[PBE0-D3(BJ)] gas-phase reaction Sn(NMe2)3 → Sn(NMe2)2 + NMe2: Sn-L bond length in the reactant (L = leaving ligand, bound through N) = 2.069 angstrom, total Wiberg-Mayer bond order to the dissociating ligand = 0.83, relaxed force constant (1/compliance constant) of the scissile bond = 189 N/m, Bader charge of the leaving ligand in the reactant = -0.47 e, electronic dissociation energy to frozen fragments = 128 kJ mol⁻¹
[PBE0-D3(BJ)] gas-phase reaction SnCl3(NMe2) → SnCl3 + NMe2: Sn-L bond length in the reactant (L = leaving ligand, bound through N) = 1.996 angstrom, total Wiberg-Mayer bond order to the dissociating ligand = 0.83, relaxed force constant (1/compliance constant) of the scissile bond = 269 N/m, Bader charge of the leaving ligand in the reactant = -0.42 e, electronic dissociation energy to frozen fragments = 244 kJ mol⁻¹